We ran r²SCAN on RuFeSc in Imma and found that its optical reflectivity R at 450 nm is 56 %, its optical reflectivity R at 550 nm is 60 %, its optical reflectivity R at 633 nm is 62 % and its optical reflectivity R at 650 nm is 63 %.
We ran r²SCAN on Cr6AlGe in Pm-3 and found that its formation energy from the elements is 0.03 eV/atom.
When Hg2AgBSe4 in I-4 is calculated with GW (G0W0 from HSE06), the computed band gap is 0.84 eV.
When Y4Sb2PS in P2/m is calculated with r2SCAN+rVV10, the second-order elastic constant C46 is 18.9 GPa.